DFT results

Compound; Space group; Functional; Result
K3LaGe2O7; #194; r2SCAN meta-GGA; heat of formation -2.30 eV per atom
CaLaSe2; #123; r2SCAN+rVV10; "shear modulus of elasticity 37.6 GPa; elastic modulus (E) 94.6 GPa; Poisson ratio (ν) 0.26; mass density 5.16 g cm⁻³; K 65.2 GPa; universal anisotropy index (5G_V/GR + KV/KR − 6) 1.5"
BaLaPt2As2; #164; r2SCAN meta-GGA; Fermi-level DOS including spin-orbit effects 0.24 per eV per atom
ScFe2Ga2C; #123; r2SCAN meta-GGA; "minimum Fe–C interatomic distance 1.93 Å; distance between nearest gallium atoms 2.34 Å; minimum Sc–C interatomic distance 2.70 Å"
TmNiP; #194; r2SCAN meta-GGA; "imaginary part of the interband dielectric function at 0.5 eV 23; imaginary part of the interband dielectric function at 0.75 eV 15; imaginary part of the interband dielectric function at 1 eV 17; imaginary part of the interband dielectric function at 1.25 eV 15; imaginary part of the interband dielectric function at 1.5 eV 13; imaginary part of the interband dielectric function at 2 eV 16"
La2Ni4IrSn3; P-4m2; r2SCAN meta-GGA; "Ir-site μ_spin magnitude (incl. SOC) 0.40 μB; total spin moment (SOC included) 0.98 μB per formula unit"
RbKFe2I8; #12; r2SCAN+U+rVV10; "energy above the convex hull 96 meV atom⁻¹; mass density 3.90 g cm⁻³; ΔHf (incl. SOC) -0.693 eV per atom"
CsAgB2Br8; P-3; r2SCAN+rVV10; "electric field gradient Vzz at B -0.103 ×10²¹ V/m²; (Vxx − Vyy)/Vzz at the B site 0.00; modulus of the boron nuclear quadrupole coupling e²Qq/h 0.101 MHz; highest pure quadrupole resonance frequency of boron 0.051 MHz"
RhAgIn2; #123; r2SCAN meta-GGA; "L* 79; CIELAB a* 0.00; CIELAB yellow-blue coordinate b* 8; chroma in the CIE L*a*b* colour space 8"
BeSe2O5; #2; r2SCAN+rVV10; "effective mass of electrons at an angle of 19° to [11−1] 0.54 m_0; effective mass of electrons at an angle of 17° to [011] 2.1 m_0; effective mass of electrons at an angle of 16° to [101] 6.0 m_0"
Li2PaUN4; I-4m2; r2SCAN meta-GGA; "per-atom electron population of the occupied Pa(6d) states 2.0; band center ε_6d − E_VBM of occupied Pa states -4.18 eV; per-atom electron population of the occupied Pa(5f) states 1.5; band center ε_5f − E_VBM of occupied Pa states -2.89 eV; per-atom electron population of the occupied U(6d) states 1.9; band center ε_6d − E_VBM of occupied U states -4.12 eV"
YRh4Ga2; #62; r2SCAN meta-GGA; "electric field gradient Vzz at Y 2.68 ×10²¹ V/m²; (Vxx − Vyy)/Vzz at the Y site 0.10"
C6H11N3O3; #4; r2SCAN+SOC; SOC-corrected r2SCAN band gap 4.99 eV
Dy3Cu4Ge4; #71; r2SCAN meta-GGA; "position of the reflectivity dip 540 nm; dip reflectivity R_dip 43 %"
K2Al2O(OH)6; #41; r2SCAN shifted to the HSE06 gap; "static index of refraction (electronic only) 1.50; high-frequency relative permittivity 2.25; 589 nm refractive index 1.51; Δn (long-wavelength limit) 0.010; refractive-index anisotropy at 589 nm 0.010; νd 72"
SrPdCuIn; #160; r2SCAN meta-GGA; compression modulus 53 GPa